Computed values

zirconium tungsten aluminum carbide ZrWAlC (P-6m2, hexagonal), neutral V<sub>C</sub> center, cell size N<sub>atoms</sub> = 32
functional: DFT (PBEsol)
DOS near E<sub>F</sub> (about ±0.4 eV): 0.573 states/eV per atom

Hf3Ti2N5 (R-3m), Sn substituting for Ti, 16.7% Sn
functional: rev-vdW-DF2
DOS near E<sub>F</sub> (about ±0.4 eV): 0.352 states/eV per atom

titanium tungsten hafnium silicide TiW<sub>2</sub>HfSi<sub>4</sub> (Pmm2, orthorhombic)
functional: DFT-LDA
DOS near E<sub>F</sub> (about ±0.4 eV): 0.494 states/eV per atom

tantalum niobium carbide Ta<sub>2</sub>Nb<sub>2</sub>C<sub>3</sub> (R3m, rhombohedral)
functional: DFT (PBE)
DOS near E<sub>F</sub> (about ±0.4 eV): 0.349 states/eV per atom

ordered Sn<sub>0.2</sub>Ge<sub>0.8</sub> (I-4m2, tetragonal), Sb<sub>Ge</sub> center (site 2 of 5), x_Sb = 12.5%
functional: rSCAN
DOS near E<sub>F</sub> (about ±0.4 eV): 0.293 states/eV per atom

PtNiAl3 (P3m1), Mn substituting for Ni, 1 in 6
functional: DFT-LDA
DOS near E<sub>F</sub> (about ±0.4 eV): 0.327 states/eV per atom
spin polarization P close to the Fermi level: -21.18 %
total magnetization of the cell: 2.478 μ_B
largest single-site spin moment (m<sub>max</sub>): 2.463 μ_B

cobalt phosphide Co<sub>2</sub>P (I4/mmm, tetragonal), neutral V<sub>P</sub> center, +1.5% biaxial strain in the (001) plane, 24-atom supercell
functional: DFT-LDA
remark: doubtful
DOS near E<sub>F</sub> (about ±0.4 eV): 1.079 states/eV per atom
spin polarization P close to the Fermi level: -21.45 %

HfWCN (P3m1, trigonal), Nb<sub>Hf</sub> center, 1 out of 9
functional: SCAN
DOS near E<sub>F</sub> (about ±0.4 eV): 0.341 states/eV per atom